Calculated properties

MACE-MPA-0 (machine-learned potential) predicts that Y2RhSn(100) (space group P21/m) (5.8 Å thick film) has a surface energy γ of 0.85 J m⁻². rVV10 gives a sheet of NbTi2Mo2S10 (space group Cm) (1 monolayer) an electron work function of 6.18 eV. DFT-PBEsol gives a neutral vacancy on the gallium sublattice (VGa) (site 2 of 2) in InGa2B2Sb5 (space group Cm) (supercell of 30 atoms) a density of electronic states g(E) within roughly 0.4 eV on either side of the Fermi level of 0.238 states/eV per atom. DFT (r2SCAN) predicts that Hf2GaN(11-20) (space group R3m) (7.9 Å thick film) has an average nearest-neighbor distance of 2.279 angstrom, a height difference between the highest and lowest nuclei in the film of 6.404 angstrom and a shortest interatomic distance of 2.071 angstrom. rVV10 predicts that a (100) film of K2CdSiTe4 (thickness ≈ 13 Å, indices referred to the ordered cell) has a VBM depth below vacuum of 5.33 eV. PBEsol+DMFT gives IrCo2NiGa4 (space group R-3m) a max. long-lived d moment (PM state) of 0.433 μ_B, a maximum short-time (τ = 0) d-shell moment of 1.417 μ_B and a quasiparticle mass renormalisation of 1.625. optB88-vdW predicts that Sr3Au2Pb4 (space group C2/m) (remark: doubtful: this method may have relaxed the cell to another structure than the given one) has a density of electronic states g(E) within roughly 0.4 eV on either side of the Fermi level of 0.450 states/eV per atom. DFT-PBEsol gives a neutral V vacancy in Zr2V3Pt (space group P63/mmc) (36-atom cell) a density of electronic states g(E) within roughly 0.4 eV on either side of the Fermi level of 1.069 states/eV per atom. PBEsol+DMFT predicts that Mg2RhCoSb2 (space group Ibam) has a computed energy band gap of 0.00 eV. hybrid DFT (HSE06) gives MnPdNi (space group P-6m2) a volume of 14.1 A^3/atom. DFT-PBEsol predicts that a ruthenium dopant on an yttrium site (RuY) in Y2C3N6 (space group C2/m) (1 out of 6) has a substitutional energy of 8.18 eV. DFT (LDA) predicts that S substituting for P (next to 2 Ga and 2 In) in InGaPAs (space group Pmm2) (1 in 8) (remark: doubtful: it includes the strain energy of another functional's geometry) has a substitutional energy of -0.11 eV. hybrid DFT (HSE06) gives a vanadium dopant on a hafnium site in HfTaB4 (space group P6/mmm) (1 out of 4) a substitutional energy of 0.92 eV. r2SCAN+SOC gives Au3Ag2 (space group I4/mmm) (remark: doubtful) a density of electronic states g(E) within roughly 0.2 eV on either side of the Fermi level of 0.291 states/eV per atom. PBEsol+DMFT gives Sr4Mn3ReSi4 (space group I-42m) a max. long-lived d moment (PM state) of 3.331 μ_B and a maximum short-time (τ = 0) d-shell moment of 3.517 μ_B. DFT (r2SCAN) gives a potassium dopant on a lithium site (KLi) in ferroelectric lithium metaniobate (space group R3c) (1 out of 8) a computed largest spacing between adjacent energy levels near the Fermi level of 3.682 eV and a computed energy separation between the highest filled and lowest empty states of 3.682 eV. In experiments on undoped LiNbO3 (trigonal, R3c), the band gap is 4.2 eV (single crystal).